Computed values

* gas-phase reaction In(guan) → In + guan, guan: N,N'-diisopropyl-2-dimethylamidoguanidinato: CCSD(T)//PBE0-D3(BJ) (remark: not checked against measurements; spin-orbit coupling is treated only roughly; the program warned about an electronic state) BDE_298 341.4 kJ/mol
* GaCl$_{2}$(PH$_{3}$) + Cl⁻ channel of DEA to gaseous GaCl$_{3}$(PH$_{3}$): ωB97M-V//ωB97X-D3(BJ) (remark: not checked against measurements) thermodynamic threshold energy at 0 K 0.75 eV
* silicon carbide (No. 186), carbon occupying the silicon site at a single Shockley fault with (4,2) stacking on the (0001) plane, 6H polytype, Zhdanov numbers counted towards the Si face, charge 0: r2SCAN meta-GGA (remark: not checked against measurements) E$_{seg}$ at the site nearest the fault plane, negative for binding 0.027 eV, minimum segregation energy among sites near the fault, negative if attractive 0.009 eV
* a-SiC:H with 42 at.% H (modeled as Si$_{40}$C$_{44}$H$_{60}$), reaction Si-H + H2O → Si-OH + H2 of one molecule with one Si-H bond, at one 1.48 Å bond picked as typical, with the attacked Si bonded to H at 1.48, C at 1.85, C at 1.87 and C at 1.89 Å, and the leaving H to 1 Si, with the molecule beside it, before it reacts: r²SCAN+rVV10 (remark: the glass is a bond-switching model) Bader charge on the attacked Si atom 2.75 e, q$_{Bader}$(leaving H) -0.66 e, Bader charge of the oxygen from the molecule -1.25 e, transferred-H Bader charge 0.62 e
* the reaction RuO(Me-amd)* → Ru(Me-amd)* + O* on Ru(10-15), Me-amd: N,N'-dimethylacetamidinate: harmonic transition-state theory on RPBE//rev-vdW-DF2 lg(k$_{fwd}$/s⁻¹) at 200 °C 7.1, lg(k$_{fwd}$/s⁻¹) at 300 °C 8.1, lg(k$_{fwd}$/s⁻¹) at 400 °C 8.8, base-10 logarithm of the per-site reverse rate constant in s⁻¹ at 300 °C and unit coverages 1.2
* diamond cubic silicon, $\mathrm{Ca_{i}}$, in its lowest form at each charge: HSE06 hybrid DFT (remark: the spin is unsure; it may have changed its form; a charge isn't stable at this strain) E$_{f}$(ε) − E$_{f}$(0) for charge state q = 0, biaxial strain ε = +2% in the (001) plane, most favorable orientation -474 meV
* C54 TiSi2(001) / 3 atomic planes of Ta-terminated rock-salt TaN(111) / bcc Mo(110) junction, listed from the bottom up, matched at 6:14:16 surface cells, strained by up to 2.5%, each crystal's close-packed rows turned from the last one's by 18° then 0°, with a the shortest axis and c the longest: r²SCAN + Landauer transport (remark: this method missed its lab check on sharp joins of pure metals; an idealized interface) resistance–area product (RA) 2.61 fΩ m², ⟨R⟩ for electrons incident from the bottom TiSi$_{2}$ 53.4 %, electron reflection coefficient R (mean), top Mo side incidence 77.8 %, area-normalised Landauer conductance, G/A 0.2514 ×10¹⁵ S/m²
* wurtzite AlN with Sc on 25% of the cation sites, (0001) film at 0% biaxial strain, one quasi-random Al36Sc12N48 cell: DFT (PBEsol) (remark: not checked against measurements) static dielectric constant perpendicular to c at fixed strain 9.58, c-axis static dielectric constant, strain-clamped 12.80